Calculated properties

a-GaZnO (Ga:Zn = 1:1), O atom (bonded to 1 Ga and 3 Zn at 1.88 to 2.10 Å), pristine structure from quench run 4 | r2SCAN (remark: such values missed their lab check; a learned potential made the glass) | C_Q (e²qQ/h) of ¹⁷O: 1.97 MHz | quadrupolar asymmetry: 0.41
[Sr(C₄H₅O₆)(H₂O)₇]+ (solvent: water), dodecahedral, singlet, ligand bound by 1 carboxyl O, protonated at alcohol O ×2 and carboxyl O; ligand, in any protonation state: L-tartrate | B3LYP-D4/C-PCM with no outer waters | Sr–O(carboxyl) bond length: 2.563 Å | shortest Sr–OH2 bond length: 2.607 Å | max. strontium–water bond length r(Sr–Ow): 2.673 Å
non-crystalline Ga₂O₃, Ga atom (bonded to 5 O; to 4 O without the defect; 3.24 Å from the defect) at an O vacancy (charge +2; the missing O was bonded to 3 Ga; nearest metals Ga at 1.9 Å, Ga at 2.2 Å, Ga at 2.9 Å, Ga at 3.0 Å and Ga at 3.2 Å) | r2SCAN (remark: such values missed their lab check; a learned potential made the glass; includes a lasting rearrangement of the glass) | ⁷¹Ga quadrupole coupling constant (C_Q): -13.0 MHz | quadrupolar asymmetry: 0.83
β-Si₃N₄(10-10) surface with 4.5 NH₂ groups and 4.5 NH groups per nm², etch step (*N)SiF3 + HF(g) + HF(g) → *NH + HF(g) + SiF4(g) (HF breaking the last Si-N back bond, with a second HF as the proton's relay; once the site has reacted with 2 HF; the site also has a dative bond to *NH2), 1.32 nm² slab model | rev-vdW-DF2//r2SCAN+rVV10 (remark: not checked against measurements) | reaction energy from separated reactants to separated products: -0.39 eV
gas-phase protolysis Pt(CH3)3Cp + N2H4 → Pt(NH2NH)(CH3)2Cp + CH4 | r2SCAN-D4//ωB97X-D3(BJ) (remark: the same calculation in ωB97M-V missed its lab check on activation energies) | activation enthalpy at 298 K relative to the separated reactants on the singlet surface: 144.3 kJ/mol
tungsten in Pm-3n, substitutional molybdenum atom (Mo_W), most favorable crystallographically distinct site | optB86b-vdW on r2SCAN geometries (remark: not checked against measurements) | solution energy of Mo relative to bulk Mo: 0.07 eV
a-InZnO (In:Zn = 5:1), In atom (bonded to 5 O; 3.41 Å from the defect) at interstitial H (charge -1; as a hydroxyl; nearest metals Zn at 2.5 Å, In at 2.6 Å, In at 2.9 Å, In at 2.9 Å and In at 3.0 Å) | r2SCAN (remark: not checked against measurements; a learned potential made the glass; it may ionize in a larger cell; metals trap two of the electrons, and in HSE06 such forms are almost never as stable as charge +1; without the cell's charged background, about 0.2 eV higher per unit of positive charge; with the core hole its sign may differ) | initial-state indium 1s core-electron binding energy minus its mean value in the film without defects: 0.33 eV | initial-state In 1s core-level binding energy shift relative to the same atom in the defect-free structure: -0.10 eV
Ga dangling bond with three N back-bonds plus an added F atom near the interface between SiO₂ and GaN(1-100), 0.6 Å from interface 1 on the GaN side | HSE06 (remark: one site in one model; shallow levels aren't counted; a lower structure may be missing) | sole stable charge state within the GaN band gap: 0.00 e
ZnO (hexagonal, P63mc) with 6.25% Ti occupancy on the Zn site (2.6×10²¹ cm⁻³), periodic charge-neutral dopants, lattice of the undoped crystal from r2SCAN, site point group m, no spin-orbit coupling | TASK on r2SCAN geometries (remark: not checked against measurements; another form is close in energy, and other methods may prefer it) | Ti share of the CB edge: 1.9 % | difference in conduction band edge energy between spin channels (minority minus majority): 0.087 eV
reaction Zr(CH3)(Cp)* → Zr(CH3)* + (Cp)* on Al-terminated D023-ZrAl3(110) | r2SCAN+rVV10//rev-vdW-DF2 (remark: this method puts whole depositions too far uphill) | reaction energy with each species adsorbed separately: 1.65 eV
transition state of the gas-phase abstraction Rh(MeCp)(chd) + O → Rh(cyclo[C(CH2)CHCHCHCH])(chd) + OH, triplet path; chd: 1,3-cyclohexadiene | ωB97X-D3(BJ) | imaginary-mode wavenumber (magnitude): 2268 cm⁻¹ | length of the additional Rh-O bond between the two reactants: 1.90 Å | Rh-O Mayer bond order (extra bond between the reactants): 0.91 | q_Hirshfeld (first reactant fragment): 0.32 e | fragment spin population of reactant 1: 1.34
gallium(III) nitride, lithium–zinc complex (Li_Ga–Zn_Ga), charge-state-specific ground-state geometry | r2SCAN (remark: not checked against measurements) | lowest eigenvalue of the elastic dipole tensor in charge state -1, with the Fermi level at the VBM (positive for lattice expansion): 1.1 eV | middle principal elastic dipole moment at charge -1, Fermi level at VBM (sign convention: positive expands the crystal): 4.6 eV | highest principal component of the elastic dipole tensor, P_max (charge state -1, Fermi level at the valence band maximum, positive for expansion of the host): 5.7 eV
Zr_Ru defect 2.3 Å below the Ru(10-11) surface | rev-vdW-DF2 (remark: this method missed its lab check on pure metals) | substitution energy of Zr for Ru relative to bulk Zr and bulk Ru: -0.65 eV | ΔE_seg (this site minus the equivalent site at 4.4 Å depth): -0.22 eV
reaction Mo(N(CH3)2)4* → Mo(N(CH3)2)3* + N(CH3)2* on Si-terminated tetragonal MoSi2(112) precovered with 4.8 CH3 per nm², lateral cell area: 1.65 nm² | r2SCAN+rVV10//rev-vdW-DF2 (remark: the same calculation in rev-vdW-DF2 missed its lab check on clean surfaces' barriers; the surface itself rearranges; the layer rearranges into a higher form than its reference, and a lower one may exist; DFT didn't follow the whole path) | reaction barrier measured from the adsorbed reactant: 2.37 eV | apparent activation energy relative to the gas-phase reactant: 1.50 eV
a-In–Ga–Zn–O with cation ratio In:Ga:Zn = 1:1:2, O atom (bonded to 2 Ga and 2 Zn; to 2 Ga and 1 Zn without the defect; 3.34 Å from the defect) at an O vacancy (charge 0; the missing O was bonded to 1 Ga and 2 Zn; nearest metals Zn at 1.6 Å, Ga at 1.6 Å, Zn at 2.1 Å, Zn at 3.3 Å and Ga at 3.3 Å) | r2SCAN (remark: not checked against measurements; a learned potential made the glass; includes a lasting rearrangement of the glass; with the core hole its sign may differ) | initial-state oxygen 1s core-electron binding energy minus its mean value in the film without defects: 0.34 eV | initial-state O 1s core-level binding energy shift relative to the same atom in the defect-free structure: 0.01 eV
glassy Ta₂O₅, one Ne atom, most favorable site in one cell, center to nearest glass atom 2.55 Å before insertion, shortest contact after insertion 2.63 Å for Ne–O | r2SCAN on r2SCAN+rVV10 geometries (remark: not checked against measurements; a learned potential made the glass) | incorporation energy relative to the isolated gas species (negative if bound): 0.05 eV